MgZn3Se3Te (P3m1), Sb substituting for Te, 1 in 4 by r2SCAN meta-GGA (remark: doubtful: the moment doesn't fit the electron count, so bands are partly filled on this k-mesh) -> net spin moment of the cell 0.556 μB, largest spin moment on one atom 0.137 μB
kyanite (Al$_{2}$SiO$_{5}$), substitutional bismuth impurity at the silicon site (site 1 of 2), 1 in 4 by HLE16 -> net spin moment of the cell 0.999 μB, largest spin moment on one atom 0.253 μB
Ba$_{4}$IrO$_{6}$ (R$\bar{3}$c, No. 167), substitutional cesium impurity at the barium site (8-fold site), 1 in 16 by r2SCAN+rVV10 -> net spin moment of the cell 5 μB, largest spin moment on one atom 0.681 μB
ordered Sc$_{0.5}$In$_{0.5}$N (P3m1, No. 156), substitutional calcium impurity at the scandium site (site 2 of 2), 1 in 8 by r2SCAN+D3(BJ)-ATM -> net spin moment of the cell 1 μB, largest spin moment on one atom 0.214 μB
beta-UNiO$_{4}$, neutral uranium-site vacancy, 24-atom cell by r2SCAN+SOC (remark: doubtful: the moment doesn't fit the electron count, so bands are partly filled on this k-mesh) -> net spin moment of the cell 4.512 μB, largest spin moment on one atom 1.035 μB, largest orbital moment on one atom, in size 0.082 μB
ordered Zr$_{0.75}$Ti$_{0.25}$O$_{2}$ (Fmm2, No. 42), substitutional bismuth impurity at the zirconium site (4-fold site), 1 in 6 by DFT (PBEsol) (remark: doubtful: it relaxed to a cell whose proportions differ from the given one's by over 8%) -> net spin moment of the cell 0.997 μB, largest spin moment on one atom 0.175 μB
Ba$_{3}$Ta$_{2}$O$_{8}$ (R$\bar{3}$m, No. 166), substitutional tungsten impurity at the tantalum site, 1 in 4 by HLE17 -> net spin moment of the cell 1.021 μB, largest spin moment on one atom 0.762 μB
In$_{5}$GaP$_{6}$ (P3m1, No. 156), neutral indium-site vacancy (site 3 of 5), 36-atom cell by DFT (PBEsol) (remark: doubtful) -> net spin moment of the cell 0.149 μB, largest spin moment on one atom 0.049 μB
monoclinic Gd$_{2}$O$_{3}$ (C2/m, No. 12), substitutional lutetium impurity at the gadolinium site (site 1 of 3), 1 in 12 by N12 -> net spin moment of the cell 77 μB, largest spin moment on one atom 6.741 μB
RbKNaSb (F$\bar{4}$3m, No. 216), substitutional tin impurity at the antimony site, 1 in 8 by DFT (PBEsol) -> net spin moment of the cell 1 μB, largest spin moment on one atom 0.406 μB
Y2Sc5GaN8 (C222), neutral N interstitial, 32-atom cell by WC -> net spin moment of the cell 1 μB, largest spin moment on one atom 0.125 μB
ordered MoS$_{0.5}$Te$_{1.5}$ (P$\bar{6}$m2, No. 187), neutral sulfur-on-molybdenum antisite (site 2 of 3), 36-atom cell by rVV10 (remark: doubtful: the moment doesn't fit the electron count, so bands are partly filled on this k-mesh) -> net spin moment of the cell 0.596 μB, largest spin moment on one atom 0.141 μB
L12 CoPt$_{3}$, substitutional nickel impurity at the platinum site, 1 in 24 by r2SCAN+rVV10 (remark: doubtful) -> net spin moment of the cell 24.94 μB
ordered Sc$_{0.5}$Ga$_{0.125}$Al$_{0.375}$N (Cm, No. 8), substitutional silicon impurity at the nitrogen site (site 6 of 8), 1 in 24 by r2SCAN+D3(BJ)-ATM -> net spin moment of the cell 1 μB, largest spin moment on one atom 0.068 μB
Rb2LiAlH6 (P-3m1), neutral F interstitial, 60-atom cell by DFT (PBEsol) -> net spin moment of the cell 1 μB, largest spin moment on one atom 0.038 μB
CaSnF$_{6}$ (Fm$\bar{3}$m, No. 225), substitutional gallium impurity at the tin site, 1 in 4 by r2SCAN meta-GGA -> net spin moment of the cell 1 μB, largest spin moment on one atom 0.149 μB
Sc2VO5 (I-4), In substituting for V (4-fold site), 1 in 5 by r2SCAN meta-GGA -> net spin moment of the cell 3 μB, largest spin moment on one atom 0.629 μB
hexagonal ZnSe, substitutional tantalum impurity at the zinc site, 4.17% Ta by vdW-DF2 (remark: doubtful: the moment doesn't fit the electron count, so bands are partly filled on this k-mesh) -> net spin moment of the cell 2 μB, largest spin moment on one atom 1.159 μB
CaCu3Sn4O12 (Im-3), neutral Sn vacancy, 40-atom cell by r2SCAN+D3(BJ)-ATM -> net spin moment of the cell 2 μB, largest spin moment on one atom 0.243 μB
SrB4O7 (Pmn21), Zn substituting for B (site 2 of 2), 1 in 16 by r2SCAN-L -> net spin moment of the cell 1 μB, largest spin moment on one atom 0.324 μB
Cr$_{2}$Se$_{3}$ (P$\bar{3}$1c, No. 163), substitutional platinum impurity at the chromium site (site 2 of 3), 1 in 16 by HISS -> net spin moment of the cell 46 μB, largest spin moment on one atom 3.271 μB
BaZrO$_{3}$ (I4/mcm, No. 140), substitutional calcium impurity at the zirconium site, 12.5% Ca by r2SCAN meta-GGA -> net spin moment of the cell 1.996 μB, largest spin moment on one atom 0.214 μB
NaC$_{4}$N$_{3}$ (P$\bar{1}$, No. 2), substitutional boron impurity at the carbon site (site 2 of 4), 3.12% B by r2SCAN+D4 (remark: doubtful: the cell isn't fully relaxed) -> net spin moment of the cell 1 μB, largest spin moment on one atom 0.239 μB
SrCuF$_{4}$ (I4/mcm, No. 140), substitutional chromium impurity at the copper site, 1 in 4 by r2SCAN meta-GGA (remark: doubtful: the moment doesn't fit the electron count, so bands are partly filled on this k-mesh) -> net spin moment of the cell 6.879 μB, largest spin moment on one atom 3.196 μB
ordered Mg$_{0.25}$Zn$_{0.75}$S$_{0.5}$Se$_{0.5}$ (P3m1, No. 156), substitutional silver impurity at the zinc site (site 4 of 6), 1 in 18 by r2SCAN meta-GGA (remark: doubtful: the moment doesn't fit the electron count, so bands are partly filled on this k-mesh) -> net spin moment of the cell 0.509 μB, largest spin moment on one atom 0.075 μB
β-TeO$_{3}$, substitutional palladium impurity at the tellurium site, 1 in 8 by WC -> net spin moment of the cell 2 μB, largest spin moment on one atom 0.377 μB
FrNaH$_{2}$ (P4/nmm, No. 129), neutral interstitial hydrogen, 32-atom cell by r2SCAN+rVV10 (remark: doubtful: the cell's symmetry or starting geometry may have kept it from a lower structure) -> net spin moment of the cell 1 μB, largest spin moment on one atom 0.693 μB
NaBH$_{3}$ (P$\bar{1}$, No. 2), neutral boron-site vacancy, 60-atom cell by r2SCAN meta-GGA -> net spin moment of the cell 1 μB, largest spin moment on one atom 0.029 μB
pyrite-type PtN$_{2}$, substitutional manganese impurity at the platinum site, 12.5% Mn by r2SCAN meta-GGA -> net spin moment of the cell 3 μB, largest spin moment on one atom 3.043 μB
NaBa$_{3}$TaO$_{6}$ (R$\bar{3}$c, No. 167), substitutional germanium impurity at the tantalum site, 1 in 4 by r2SCAN meta-GGA -> net spin moment of the cell 1 μB, largest spin moment on one atom 0.135 μB
β-Y$_{2}$Si$_{2}$O$_{7}$ (C2/m, No. 12), substitutional strontium impurity at the yttrium site, 1 in 6 by r2SCAN meta-GGA -> net spin moment of the cell 1 μB, largest spin moment on one atom 0.232 μB
Cs3RhF6 (R-3), neutral Cs vacancy (site 1 of 2), 30-atom cell by r2SCAN meta-GGA -> net spin moment of the cell 1 μB, largest spin moment on one atom 0.260 μB